## V$_2$Sn (I4/mmm)
LDA results
E$_f$: -0.12 eV per atom

## LaPt2Al (R-3m)
HSE12s results
calculated energy gap: 0.00 eV